Computed values

r2SCAN meta-GGA gives m-phase Hf₀.₅Zr₀.₅O₂ (P21/c) containing yttrium at 6.25% and tungsten at 3.12% of all cations (unstressed, disorder represented by a single Zr₁₅Hf₁₄Y₂WO₆₄ quasirandom cell) (remark: not checked against measurements) a smallest of the three pseudocubic lattice parameters of 5.148 Å, an intermediate pseudocubic lattice constant of 5.213 Å and a longest pseudocubic lattice constant of 5.326 Å.

r2SCAN meta-GGA gives monoclinic (P21/c) HfO2 with Ho on 6.25% of the cation sites and compensating vacancies on 1.56% of the O sites (stress-free, one quasi-random Hf30Ho2O63 cell) (remark: not checked against measurements) a smallest of the three pseudocubic lattice parameters of 5.149 Å, an intermediate pseudocubic lattice constant of 5.190 Å and a longest pseudocubic lattice constant of 5.318 Å.